Calculated properties

tetragonal Si6W5 (space group #139) by r²SCAN => volume 13.8 Å3/atom
monoclinic O40SeSr16W7 (space group #6) by r2SCANh => magnetic moment per atom 0.00 μB per atom